First-principles data

GGA-PBEsol predicts that the interface between fcc Rh(111) and MnP-type PtSi(010) (listed from the bottom up, matched at 16:3 surface cells, strained by up to 2.2%, each crystal's close-packed rows turned from the last one's by 8°) (remark: the same calculation in r2SCAN missed its lab check; an idealized interface) has a work of adhesion (between the lower Rh and the upper PtSi) of 3.80 J/m².

r2SCAN+rVV10//rev-vdW-DF2 predicts that solid Au(CNtBu)(CF3) (CF3 has SMILES F[C-](F)F) (molecular crystal, space group P21/c, 8 formula units per primitive cell, an ordered model of a disordered crystal) (remark: the same calculation in rev-vdW-DF2 missed its lab check on differences between like compounds; the crystal's structure is less sure, from a coarse mesh) has a static sublimation energy (no vibrations) of 122.3 kJ/mol and a sublimation enthalpy at 298 K (estimated as the static energy minus 2RT) of 117.4 kJ/mol.

PBEsol + non-self-consistent spin-orbit coupling on rescaled r2SCAN geometries gives a free-standing [110] NW (diameter 0.48 nm) of elemental silver in #225 (3 atoms per repeat, 300 K, current along the wire) (remark: not checked against measurements) a ballistic conductance of 3.00 G₀, a ballistic conductance per cross-sectional area of 1.33 ×10¹⁵ S/m², a ratio to the bulk's ballistic conductance per area of 1.44 and a ratio to the bulk's conductivity (at the same constant relaxation time) of 1.13.

r²SCAN predicts that a near-interfacial regular Zn-O bond in model 2 of the amorphous SiO2/InGaZnO4 stack, both layers being amorphous (0.1 Å into the amorphous SiO2 from interface 1, total charge 0, reaction: Zn-O + H2O → Zn-OH + H-O) (remark: one path at one site in one model; the start is hardly a minimum; not checked against measurements) has a forward barrier of 0.03 eV and a reaction energy (final less initial state) of -0.63 eV.

r2SCAN+rVV10 gives wurtzite GaN containing 4.17 at.% boron relative to total cations ((0001) film at -2% biaxial strain, one quasi-random Ga46B2N48 cell) a density of 6.306 g/cm³, an effective polar phonon frequency (perpendicular to c) of 592 cm-1 and an effective polar phonon frequency (along c) of 561 cm-1.

ωB97X-D3(BJ) predicts that the gas-phase reaction MoOCl4 + SiH3OH → Mo(OSiH3)(OH)Cl4 (second reactant: a molecular model of a lone silanol, in its smallest model; surface modeled: silica) has a Hirshfeld charge on the Mo in the product of 0.85 e.

harmonic transition-state theory on r2SCAN+rVV10//rev-vdW-DF2 predicts that the reaction AlCpCl* → AlCl* + (Cp)* on Al-terminated Al3Ta(110) (remark: the same calculation in rev-vdW-DF2 missed its lab check on barriers) has a log10 of the forward rate constant in s⁻¹ (200 °C) of 4.4, a log10 of the forward rate constant in s⁻¹ (300 °C) of 5.9, a log10 of the forward rate constant in s⁻¹ (400 °C) of 6.9 and a log10 of the backward rate constant in s⁻¹ (300 °C, per site at unit coverages) of 10.9.

HSE06-D3//r2SCAN+rVV10 gives CO(ads) on surface-fluorinated wurtzite-structure ZnO(10-10) with 11.9 F per 100 Å² (coverage 0.75 per nm², intact) (remark: not checked against measurements; the surface is metastable, as it has a lower form; a bond of the surface opens) an adsorption energy (negative if bound) of -0.23 eV.

optB86b-vdW predicts that a 3-layer stack of BN in Ab Bc Ca stacking (sites lettered from the bottom, anions in capitals) (remark: not checked against measurements) has a valence band maximum relative to the vacuum above of -5.722 eV and a conduction band minimum relative to the vacuum above of -1.507 eV.

PBEsol ΔSCF on r2SCAN+rVV10 geometries predicts that a surface Co atom (bonded to 7 Si, and to Cl of the adsorbate; 0.5 Å below the adsorbate-free surface's top heavy atom) beside reacted SiH2Cl2 (split into ClH2Si (on Co and Si) and Cl (on Co and Si)) on clean CoSi2(111) surface with Si–Co–Si trilayer termination (coverage 0.91 per nm²) (remark: its lab check passed, but had no case like this; other products may be lower) has a core-level Co 2p3/2 binding-energy shift (relative to the substrate's own line) of -0.28 eV.

r2SCAN+rVV10//rev-vdW-DF2 predicts that the surface reaction CHNH* → CNH* + H* on the Si-terminated PtSi(011) surface (axes b < a < c) (remark: the same calculation in rev-vdW-DF2 missed its lab check) has an activation barrier from the adsorbed reactant of 1.61 eV.

PBEsol on r2SCAN+rVV10 geometries predicts that Ruddlesden-Popper Sr3Ti2O7 with 2 Zr for Ti in 2 formula units (lowest arrangement found, stress-free, space group P21/m, the ideal Ruddlesden-Popper cell's axes a ≤ b) (remark: not checked against measurements; its symmetry isn't settled) has a mean Born effective charge of Ti along a of 6.44 e, a mean Born effective charge of Ti along b of 6.44 e, a mean Born effective charge of Ti along c of 5.70 e, a mean Born effective charge of O along a of -2.87 e, a mean Born effective charge of O along b of -2.87 e and a mean Born effective charge of O along c of -2.73 e.

r2SCAN ΔSCF on r2SCAN+rVV10 geometries predicts that a C atom (in C2H6Ga; bonded to 3 H and Ga, and to Ti of the surface; one of 2 alike) of reacted GaMe3 (split into C2H6Ga (on Si and Ti) and CH3 (on Si and Ti)) on clean (001) face of TiSi2 in the C54 structure (coverage 0.64 per nm²) (remark: its lab check passed, but had no case like this; the thin slab distorts; the surface is metastable, as it has a lower form; other products may be lower) has a core-level C 1s binding energy (from the Fermi level, calibrated to one measured line) of 284.46 eV.

LAK + Boltzmann transport with a constant mean free path gives CaGaN in P4/nmm (r2SCAN structure) (remark: the same calculation in r2SCAN missed its lab check; so anisotropic that a polycrystal's value can lie far from the mean) an ordinary weak-field Hall coefficient at 295 K (negative if electron-like) (field along a) of -8.17 ×10⁻¹⁰ m³/C, an ordinary weak-field Hall coefficient at 295 K (negative if electron-like) (field along c) of -1.47 ×10⁻¹⁰ m³/C and an ordinary weak-field Hall coefficient at 295 K (negative if electron-like) (averaged over directions) of -5.94 ×10⁻¹⁰ m³/C.

r2SCAN+rVV10 gives the reaction OH(surface) + 1/2 F2(g) → F(surface) + 1/2 O2(g) + 1/2 H2(g) on hydroxylated monoclinic HfO2 (001) slab, 7.6 bridging OH per nm², 0.9 OH per nm² replaced by F (1.05 nm² cell) (remark: not checked against measurements) a mean reaction energy (from zero up to this coverage) of -0.79 eV.

GGA-PBEsol predicts that the band of the antisymmetric N-C stretch of CH3 bonded to N (mixed with the rock of CH3 bonded to N; one mode per cell) at the reacting site after the step N-H* + HfCp(NMe2)3 → N-Hf(C5H5)(NMe2)2* + HNMe2 on β-Si3N4(0001) surface terminated with 6.0 NH2 and 6.0 NH per nm² (1.5 nm² cell) (remark: the product may have lower forms) has a mean length of the stretching bonds of 1.445 Å.